DFT results

## tetragonal Pd₉Fe₂Hf (P4/mmm)
r²SCAN results
worst-axis resistivity scaling figure of merit ρ0 × λ: 26.8 ×10⁻¹⁶ Ω m²
current spin polarization: 51 %